Task: estimate the r2SCAN result for Be4ScHo3Si4 (P-3m1) (remark: 4f moments left out).
Answer: magnetic moment per atom 0.00 μB/atom

Q: What does r²SCAN+rVV10 give for Y2CsTe3 (P6_3/mmc)?
A: The magnetic moment per atom is 0.00 μB/atom.

Task: estimate the r2SCAN result for Al7CrTa16O48 (Cmmm).
Answer: magnetic moment per atom 0.07 μB/atom

Task: estimate the r²SCAN+rVV10 result for CdIn2GeN4 (I-42m).
Answer: magnetic moment per atom 0.00 μB/atom

Task: estimate the r2SCAN result for ReMo2Ca2TlO12 (P2/c).
Answer: magnetic moment per atom 0.00 μB/atom

Task: estimate the r2SCAN result for Ni2Mg8Li9 (Cmmm).
Answer: magnetic moment per atom 0.00 μB/atom

Task: estimate the r2SCAN result for ThAu2Y2Ba4O8 (C2/m).
Answer: magnetic moment per atom 0.00 μB/atom

Q: What does r²SCAN+rVV10 give for NaBa4AgAs2Te2 (Pmmn)?
A: The magnetic moment per atom is 0.00 μB/atom.